Simulation summary

crystal & symmetry & method & result \\
\hline
monoclinic Ti$_4$AuZn & #12 & DFT-PBEsol & calculated density 7.804 g cm⁻³; mean nearest-neighbor separation 2.752 angstrom; length of lattice vector a 11.06 angstrom; lattice parameter b 3.022 angstrom; lattice constant c 6.002 angstrom; conventional unit-cell parameter β 105.7 ° \\
monoclinic Hg$_3$ZnS$_2$Te$_2$ & #8 & DFT-PBEsol & calculated density 7.338 g cm⁻³; mean nearest-neighbor separation 2.528 angstrom; length of lattice vector a 14.34 angstrom; lattice parameter b 4.264 angstrom; lattice constant c 7.425 angstrom; conventional unit-cell parameter β 100.5 ° \\
trigonal Mg$_6$SeS$_5$ & #157 & DFT-PBEsol & calculated density 2.309 g cm⁻³; mean nearest-neighbor separation 2.455 angstrom; length of lattice vector a 7.028 angstrom; lattice constant c 6.475 angstrom; average distance from Se to its 4 nearest neighbors 2.559 angstrom; average distance from S to its 4 nearest neighbors 2.449 angstrom \\
trigonal Ge$_3$C & #156 & DFT-PBEsol & calculated density 5.595 g cm⁻³; mean nearest-neighbor separation 2.145 angstrom; average distance from C to its 4 nearest neighbors 2.117 angstrom \\